Calculated properties

- zircon-type ZrSiO<sub>4</sub>, Al atom occupying a Si lattice site (Al<sub>Si</sub>), charge +1, spin 1, about C2 symmetry, nucleus: O with 1 Si at 1.63 Å and 2 Zr at 2.12 to 2.34 Å, 2.79 Å from the atom with the most spin, mean of 2 alike: r2SCAN on HSE06 geometries (remark: a lower, rearranged state exists) ¹⁷O quadrupole coupling constant 2.63 MHz, net spin within the atom's Voronoi cell 0.044 electrons
- HfZrO<sub>4</sub> (space group Pc), Sc-W pair (Sc<sub>Hf</sub>–W<sub>Hf</sub>), polar orthorhombic phase, Hf and Zr in alternate (001) planes, charge 0, spin 1/2, about C1 symmetry, nucleus: O with 1 W at 1.94 Å, 1 Hf at 2.23 Å and 1 Zr at 2.23 Å, 1.94 Å from the atom with the most spin: r2SCAN on HSE06 geometries ¹⁷O quadrupole coupling constant 3.74 MHz, net spin within the atom's Voronoi cell 0.061 electrons
- ferroelectric orthorhombic HfO<sub>2</sub>, Y-vacancy pair (Y<sub>Hf</sub>–Vac<sub>O</sub>), charge 0, spin 1/2, on the O site with 3 Hf at a mean 2.10 Å, about C1 symmetry, nucleus: O with 4 Hf at 2.09 to 2.33 Å, 2.2 Å from the atom with the most spin: r2SCAN on HSE06 geometries (remark: the electron may be partly the host's own; the sign means little, as η is near 1) ¹⁷O quadrupole coupling constant 1.00 MHz
- MgO (space group Fm-3m), B-Ti pair (B<sub>Mg</sub>–Ti<sub>Mg</sub>), charge +2, spin 1/2, about C1 symmetry, nucleus: O with 5 Mg at 2.09 to 2.16 Å and 1 Ti at 2.10 Å, 2.1 Å from the atom with the most spin: r2SCAN on HSE06 geometries ¹⁷O quadrupole coupling constant 0.52 MHz, net spin within the atom's Voronoi cell 0.029 electrons
- α-Al2O3 (space group R-3c), Y on Al's site next to Zn on Al's site, charge +1, spin 1, about C1 symmetry, nucleus: O with 2 Al at 1.89 to 1.91 Å, 1 Zn at 2.05 Å and 1 Y at 2.12 Å, 2.61 Å from the atom with the most spin: HSE06 (remark: the sign means little, as η is near 1) ¹⁷O quadrupole coupling constant -3.55 MHz, electric field gradient asymmetry parameter 0.93
- β-Ga<sub>2</sub>O<sub>3</sub>, Mg-Zn pair (Mg<sub>Ga</sub>–Zn<sub>Ga</sub>), charge 0, spin 1, on the Ga site with 4 O at a mean 1.84 Å and the Ga site with 6 O at a mean 2.00 Å, about C1 symmetry, nucleus: O with 3 Ga at 1.87 to 2.00 Å, 3.97 Å from the atom with the most spin: r2SCAN on HSE06 geometries (remark: the ground state is unsure) ¹⁷O quadrupole coupling constant 1.41 MHz, net spin within the atom's Voronoi cell 0.228 electrons
- rutile TiO<sub>2</sub> (space group P4<sub>2</sub>/mnm), Tc atom occupying a Ti lattice site (Tc<sub>Ti</sub>), charge +1, spin 1, about C2 symmetry, nucleus: O with 2 Ti at 1.95 to 1.96 Å and 1 Tc at 1.99 Å, 1.99 Å from the atom with the most spin, mean of 2 alike: HSE06 (remark: the sign means little, as η is near 1) ¹⁷O quadrupole coupling constant -3.04 MHz, electric field gradient asymmetry parameter 0.90
- cubic GaAs, B-O pair (B<sub>Ga</sub>–O<sub>As</sub>), charge 0, spin 1/2, about C3v symmetry, nucleus: O with 3 Ga at 1.99 Å, part of the defect, 3.58 Å from the atom with the most spin: r2SCAN on HSE06 geometries (remark: this charge is never the stable one) ¹⁷O quadrupole coupling constant 7.41 MHz, net spin within the atom's Voronoi cell 0.029 electrons